formula; space group; case; functional; remark; result
Pt2Sn2S5Se3; P3m1, trigonal; neutral antisite Se on the Pt sublattice (next to 6 S), 36-atom supercell; HSE06+D3; -; "average outward displacement of the defect's nearest neighbors 0.128 Å; largest displacement of a host atom 0.141 Å"
HMnCl3; P-1, triclinic; neutral Cl vacancy (site 2 of 3), 30-atom supercell; r2SCAN+rVV10; not the ground state; "average outward displacement of the defect's nearest neighbors -0.104 Å; largest displacement of a host atom 0.220 Å"
ReMoS3Se; Cm, monoclinic; neutral S vacancy (site 3 of 6), 24-atom supercell; r2SCAN+D3(BJ); -; "average outward displacement of the defect's nearest neighbors -0.035 Å; largest displacement of a host atom 0.125 Å"
TiWMn4; F-43m; neutral Ti vacancy, 24-atom cell; DFT (r2SCAN); -; "average outward displacement of the defect's nearest neighbors -0.057 Å; largest displacement of a host atom 0.118 Å"
Au4PdIr3La8; R-3m, rhombohedral; neutral antisite Pd on the Au sublattice (site 1 of 2), 32-atom supercell; DFT (r2SCAN); -; "average outward displacement of the defect's nearest neighbors -0.074 Å; largest displacement of a host atom 0.078 Å"
Ba2ScPbO6; Fm-3m; neutral Ba vacancy, 30-atom cell; DFT (r2SCAN); -; "average outward displacement of the defect's nearest neighbors 0.098 Å; largest displacement of a host atom 0.150 Å"
PdFe4Hf; F-43m, cubic; neutral antisite Hf on the Pd sublattice, 24-atom supercell; DFT (r2SCAN); -; "average outward displacement of the defect's nearest neighbors 0.016 Å; largest displacement of a host atom 0.090 Å"
Sn4S3SeTe4; Cm, monoclinic; neutral Se vacancy, 48-atom supercell; DFT (r2SCAN); -; "average outward displacement of the defect's nearest neighbors 0.295 Å; largest displacement of a host atom 0.577 Å"
Ta7HfC8; P2/m, monoclinic; neutral antisite Hf on the Ta sublattice (site 5 of 5), 32-atom supercell; DFT (r2SCAN); -; "average outward displacement of the defect's nearest neighbors 0.032 Å; largest displacement of a host atom 0.034 Å"
Zr3Hf3CN5; Pmm2, orthorhombic; neutral antisite Hf on the Zr sublattice (site 3 of 3), 24-atom supercell; DFT (r2SCAN); -; "average outward displacement of the defect's nearest neighbors -0.040 Å; largest displacement of a host atom 0.044 Å"
In3PAs2; P3m1, trigonal; neutral In vacancy (site 6 of 6), 48-atom supercell; DFT (r2SCAN); -; "average outward displacement of the defect's nearest neighbors -0.266 Å; largest displacement of a host atom 0.299 Å"
AlNiPtLa; R3m, rhombohedral; neutral antisite Ni on the Pt sublattice, 32-atom supercell; DFT (r2SCAN); -; "average outward displacement of the defect's nearest neighbors -0.052 Å; largest displacement of a host atom 0.074 Å"
Pd2V3; I4/mmm, tetragonal; neutral vanadium vacancy (13-fold site), 25-atom supercell; DFT (r2SCAN); -; "average outward displacement of the defect's nearest neighbors -0.029 Å; largest displacement of a host atom 0.138 Å"
Mo4S3Se2Te3; Pm, monoclinic; neutral antisite S on the Te sublattice (site 3 of 3), 24-atom supercell; r2SCAN+rVV10; -; "average outward displacement of the defect's nearest neighbors -0.053 Å; largest displacement of a host atom 0.061 Å"
InAu14Pd; Amm2, orthorhombic; neutral Au vacancy (site 4 of 7), 32-atom supercell; DFT (r2SCAN); -; "average outward displacement of the defect's nearest neighbors -0.053 Å; largest displacement of a host atom 0.120 Å"
SnMnSr; P4/nmm, tetragonal; neutral Sr vacancy, 24-atom supercell; DFT (r2SCAN); -; "average outward displacement of the defect's nearest neighbors -0.049 Å; largest displacement of a host atom 0.151 Å"
Ti4N3; Cmmm; neutral Ti vacancy (4-fold site), 28-atom cell; DFT (r2SCAN); -; "average outward displacement of the defect's nearest neighbors 0.069 Å; largest displacement of a host atom 0.071 Å"
In7Rh5; I4mm, tetragonal; neutral In vacancy (site 2 of 3), 36-atom supercell; DFT (r2SCAN); -; "average outward displacement of the defect's nearest neighbors -0.055 Å; largest displacement of a host atom 0.189 Å"
ScNi4Au; F-43m; neutral Sc vacancy, 24-atom cell; DFT (r2SCAN); -; "average outward displacement of the defect's nearest neighbors -0.020 Å; largest displacement of a host atom 0.063 Å"
In6P2AsSb3; Pmm2; neutral In vacancy (site 2 of 6), 24-atom cell; DFT (r2SCAN); -; "average outward displacement of the defect's nearest neighbors -0.465 Å; largest displacement of a host atom 1.208 Å"
Ga6PAs5; C2; neutral Ga vacancy (site 2 of 3), 36-atom cell; DFT (r2SCAN); -; "average outward displacement of the defect's nearest neighbors -0.230 Å; largest displacement of a host atom 0.281 Å"
Ga2TeSe; P3m1; neutral Ga vacancy (site 6 of 6), 36-atom cell; r2SCAN+D3(BJ); -; "average outward displacement of the defect's nearest neighbors -0.644 Å; largest displacement of a host atom 1.617 Å"
Si5GeSn4; I-4m2; neutral Sn vacancy (site 2 of 2), 30-atom cell; DFT (r2SCAN); doubtful: a label or description may not fit the structure that was computed; average outward displacement of the defect's nearest neighbors -0.843 Å
Al3NiCoIr; Amm2, orthorhombic; neutral Co vacancy, 24-atom supercell; DFT (r2SCAN); -; "average outward displacement of the defect's nearest neighbors -0.054 Å; largest displacement of a host atom 0.074 Å"
NbTiCN; P-6m2, hexagonal; neutral N vacancy (next to 5 Ti), 36-atom supercell; DFT (r2SCAN); -; "average outward displacement of the defect's nearest neighbors 0.076 Å; largest displacement of a host atom 0.090 Å"
ZnSr4; Pm-3m, cubic; neutral Sr vacancy (12-fold site), 35-atom supercell; DFT (r2SCAN); -; "average outward displacement of the defect's nearest neighbors 0.017 Å; largest displacement of a host atom 0.068 Å"
MnRb4Br6; R-3c, rhombohedral; neutral Rb vacancy (6-fold site), 44-atom supercell; DFT (r2SCAN); -; "average outward displacement of the defect's nearest neighbors -0.005 Å; largest displacement of a host atom 0.145 Å"
Zr5Ag; P4/mmm; neutral Zr-on-Ag antisite, 24-atom cell; DFT (r2SCAN); -; "average outward displacement of the defect's nearest neighbors 0.013 Å; largest displacement of a host atom 0.040 Å"
Al3GaIn2P6; Pm, monoclinic; neutral Al vacancy (site 1 of 3), 24-atom supercell; DFT (r2SCAN); -; "average outward displacement of the defect's nearest neighbors -0.014 Å; largest displacement of a host atom 0.296 Å"
skutterudite Ru4CeP12; -; neutral Ru vacancy, 34-atom supercell; DFT-PBEsol; -; "average outward displacement of the defect's nearest neighbors -0.028 Å; largest displacement of a host atom 0.041 Å"
Mg2Cd2S3Se; Cmmm; neutral Cd-on-Mg antisite, 32-atom cell; DFT (r2SCAN); -; "average outward displacement of the defect's nearest neighbors 0.056 Å; largest displacement of a host atom 0.064 Å"
Sn3Si8C3; Cm, monoclinic; neutral Si vacancy (site 3 of 8), 42-atom supercell; DFT (r2SCAN); -; "average outward displacement of the defect's nearest neighbors -0.433 Å; largest displacement of a host atom 1.063 Å"